Computed values

When Re<sub>2</sub>P (space group Pnma) is calculated with rVV10, the heat of formation is -0.20 eV per atom.
We ran r2SCAN, corrected for spin-orbit coupling on Cd<sub>4</sub>As<sub>2</sub>I<sub>3</sub> (space group Pa-3) and found that its heat of formation is -0.46 eV per atom.
When cubic BiAgCs<sub>2</sub>Cl<sub>6</sub> is calculated with RPBE, the heat of formation is -1.34 eV per atom.
When Cr2GeC MAX phase (space group P63/mmc) is calculated with revTPSS, the heat of formation is -0.15 eV per atom.
We ran r2SCAN+D4 on β-Ge<sub>3</sub>N<sub>4</sub> (space group P6<sub>3</sub>/m) and found that its heat of formation is -0.23 eV per atom. Measurements on Ge3N4 (phase not stated) find a formation enthalpy of -65.3 kJ/mol (298 K).
We ran B3LYP on ZrCuCsS<sub>3</sub> (space group Cmcm) and found that its heat of formation is -1.48 eV per atom.
When SeCl<sub>4</sub> (space group C2/c) is calculated with PET-OMATPES (a learned potential that was trained on r2SCAN), at its own relaxed structure and not DFT's, the heat of formation is -0.44 eV per atom. When it is measured, the formation enthalpy is -188.3 kJ/mol, or -0.3903 eV/atom (298 K).
We ran B3LYP on B6O (space group R-3m) and found that its heat of formation is -0.78 eV per atom.